Computed values

* Cd₅SSe₂Te₂ (R3m): DFT (r2SCAN) volumetric mass density 6.855 g/cm3, mean NN distance 2.875 Å, a-axis length 4.089 Å, cell length c 50.55 Å, average Cd-site bond length (first coordination sphere) 2.908 Å
* IrGe (Pnma): hybrid DFT (HSE06) average DOS within approximately ±0.4 eV of the Fermi level 0.385 states/eV per atom
* LaRuCuB₂ (I-4m2): r2SCAN+rVV10 V/N 15 Å^3/atom
* HgZn5Te6 (P3m1): DFT (r2SCAN) (remark: without LO-TO splitting) top zone-centre optical mode 197 cm^-1
* Sc₂YAl₂N₅ (R3m): SOGGA lowest q = 0 optical phonon frequency ν_opt (minus sign if imaginary) 114.0 cm^-1
* Ca₄AgZn (P4/mmm): optB88-vdW average DOS within approximately ±0.2 eV of the Fermi level 0.932 states/eV per atom
* YbHgSn (P6₃mc), +2% (0001) biaxial strain, out-of-plane dimension fixed: DFT-PBEsol (remark: without LO-TO splitting) top zone-centre optical mode 128 cm^-1
* 3R-MoSSe (R3m), at 2 GPa: PBEsol on HSE06 bands+SOC directionally averaged electron mobility at room temperature 194.0 cm²/(V s), μn (⊥ c, T = 300 K) 182.6 cm²/(V s), electron mobility μe in the c direction at room temperature 216.7 cm²/(V s), μh (300 K, directional average) 268.6 cm²/(V s), 300 K ab-plane hole mobility μh 337.3 cm²/(V s), hole mobility along the c axis at room temperature 131.1 cm²/(V s)
* PdIn (P6₃/mmc), at the lattice parameters of AuIn: DFT-PBEsol lowest q = 0 optical phonon frequency ν_opt (minus sign if imaginary) 96.63 cm^-1
* Ba4AsTe2I (I4/mmm): hybrid DFT (HSE06) calculated Eg 1.4 eV
* ordered TaSi₀.₅Ge₁.₅ (P3m1): WC average DOS within approximately ±0.2 eV of the Fermi level 0.770 states/eV per atom
* La4Cu3Ge (Pmm2), +2.4% biaxial strain in the (001) plane: hybrid DFT (HSE06) calculated Eg 0.0 eV
* RuIn₃ (P4₂/mnm), biaxially strained by -2.4% in the (110) plane: DFT-PBEsol lowest q = 0 optical phonon frequency ν_opt (minus sign if imaginary) 50.01 cm^-1
* lead diselenide (Pa-3): BEEF-vdW V/N 33 Å^3/atom
* CsNaMgSe₂ (I-4m2): AM05 onset energy of strong light absorption (abs. coeff. 10/μm) 3.334 eV, optical reflectance for 589 nm light 16.76 %, n(589 nm) 2.386, imaginary refractive index (589 nm) 0.001, n(193 nm) 1.851, imaginary refractive index (193 nm) 1.609
* Sr₂CN₂I₂ (C2/m): DFT-PBEsol formation energy per atom -1.3 eV per atom
* LiCu₃O₂ (P2): optB88-vdW (remark: doubtful: it includes the strain energy of another functional's geometry) formation energy per atom -0.9 eV per atom
* Sc₆CuAuIn₄ (I4/mmm), biaxially strained by +1.5% in the (001) plane: DFT-PBEsol (remark: without LO-TO splitting) top zone-centre optical mode 244 cm^-1
* K₂Li₄BiSb (Pmm2): DFT (r2SCAN) hole effective mass mh* harmonically averaged over directions 0.321 mₑ
* Ba2BiSbO6 (R-3): SevenNet-0 (machine-learned potential) (remark: without LO-TO splitting) top zone-centre optical mode 653 cm^-1
* Pb₂AlNbO₆ (Fm-3m): MACE-MPA-0 (machine-learned potential) VRH shear modulus G 76.65 GPa, Young's modulus E in the Hill approximation 198.3 GPa, elastic modulus C11 239.2 GPa, elastic modulus C12 120.4 GPa, elastic modulus C44 90.88 GPa, frequency of the highest optical mode at Γ in the computed cell 758.1 cm^-1
* Y₂GaTe (R-3m), at the lattice parameters of La₂GaTe: DFT (LDA) average DOS within approximately ±0.2 eV of the Fermi level 0.559 states/eV per atom, mean carrier speed at the Fermi energy 4.086 10⁵ m/s
* In₃Ga₂As₂Bi₃ (R3m): AM05 (remark: doubtful: it includes the strain energy of another functional's geometry) formation energy per atom 0.0 eV per atom
* HfRh2Pd (P4/mmm): LAK V/N 16 Å^3/atom